DFT results

With transition-state theory on PBE0-D3(BJ), we obtain for the gas-phase reaction Mo(OEt)5 → MoH(OEt)4 + MeCHO (remark: not checked against measurements) a lg(k∞/s⁻¹) at T = 200 °C of -6.6, a lg(k∞/s⁻¹) at T = 300 °C of -3.1 and a lg(k∞/s⁻¹) at T = 400 °C of -0.6. Calculations on the gas-phase reaction Zr(nBu)Cl3 → ZrHCl3 + C4H8 (C4H8: 1-butene) with transition-state theory on PBE0-D3(BJ) (remark: not checked against measurements; the saddle lies below the separated products) yield a lg(k∞/s⁻¹) at T = 200 °C of 0.1, a lg(k∞/s⁻¹) at T = 300 °C of 2.4 and a lg(k∞/s⁻¹) at T = 400 °C of 3.9. With transition-state theory on CCSD(T)//PBE0-D3(BJ), we obtain for the gas-phase reaction TeH(CF3) → Te + CHF3 (remark: not checked against measurements; the products need a change of spin) a lg(k∞/s⁻¹) at T = 200 °C of -9.6, a lg(k∞/s⁻¹) at T = 300 °C of -5.7 and a lg(k∞/s⁻¹) at T = 400 °C of -2.9. Calculations on the gas-phase reaction Y(OEt)3 → Y(OH)(OEt)2 + C2H4 with transition-state theory on CCSD(T)//PBE0-D3(BJ) (remark: not checked against measurements) yield a lg(k∞/s⁻¹) at T = 200 °C of -17.9, a lg(k∞/s⁻¹) at T = 300 °C of -12.4 and a lg(k∞/s⁻¹) at T = 400 °C of -8.5. With transition-state theory on CCSD(T)//PBE0-D3(BJ), we obtain for the gas-phase reaction GaCl2(NHtBu) → GaCl2(NH2) + Me2C=CH2 (remark: not checked against measurements) a lg(k∞/s⁻¹) at T = 200 °C of -19.4, a lg(k∞/s⁻¹) at T = 300 °C of -13.6 and a lg(k∞/s⁻¹) at T = 400 °C of -9.5. With transition-state theory on ωB97M-V//PBE0-D3(BJ), we obtain for the gas-phase reaction BH2(iBu) → BH + isobutane (remark: not checked against measurements) a lg(k∞/s⁻¹) at T = 200 °C of -30.3, a lg(k∞/s⁻¹) at T = 300 °C of -22.6 and a lg(k∞/s⁻¹) at T = 400 °C of -17.3. With transition-state theory on r²SCAN-D4//PBE0-D3(BJ), we obtain for the gas-phase reaction Y(iPr)3 → YH(iPr)2 + propene (remark: not checked against measurements; the saddle lies below the separated products) a lg(k∞/s⁻¹) at T = 200 °C of 6.6, a lg(k∞/s⁻¹) at T = 300 °C of 7.7 and a lg(k∞/s⁻¹) at T = 400 °C of 8.5. Calculations on the gas-phase reaction Ga(OEt)3 → GaH(OEt)2 + MeCHO with transition-state theory on ωB97M(2)//PBE0-D3(BJ) (remark: not checked against measurements) yield a lg(k∞/s⁻¹) at T = 200 °C of -3.8, a lg(k∞/s⁻¹) at T = 300 °C of -0.7 and a lg(k∞/s⁻¹) at T = 400 °C of 1.5. Calculations on the gas-phase reaction Sb(vinyl)3 → SbH(vinyl)2 + C2H2 with transition-state theory on ωB97M-V//PBE0-D3(BJ) (remark: not checked against measurements) yield a lg(k∞/s⁻¹) at T = 200 °C of -21.4, a lg(k∞/s⁻¹) at T = 300 °C of -15.2 and a lg(k∞/s⁻¹) at T = 400 °C of -10.8. With transition-state theory on r²SCAN-D4//PBE0-D3(BJ), we obtain for the gas-phase reaction ZnCl(NHiPr) → ZnCl(NH2) + propene (remark: not checked against measurements) a lg(k∞/s⁻¹) at T = 200 °C of -14.8, a lg(k∞/s⁻¹) at T = 300 °C of -9.9 and a lg(k∞/s⁻¹) at T = 400 °C of -6.5. With transition-state theory on ωB97M-V//PBE0-D3(BJ), we obtain for the gas-phase reaction SiCl3(NHMe) → SiHCl3 + HN=CH2 (remark: not checked against measurements) a lg(k∞/s⁻¹) at T = 200 °C of -24.7, a lg(k∞/s⁻¹) at T = 300 °C of -18.2 and a lg(k∞/s⁻¹) at T = 400 °C of -13.6. With transition-state theory on ωB97M-V//PBE0-D3(BJ), we obtain for the gas-phase reaction Ag(NMe2) → AgH + MeN=CH2 (remark: not checked against measurements) a lg(k∞/s⁻¹) at T = 200 °C of -2.0, a lg(k∞/s⁻¹) at T = 300 °C of 0.8 and a lg(k∞/s⁻¹) at T = 400 °C of 2.7.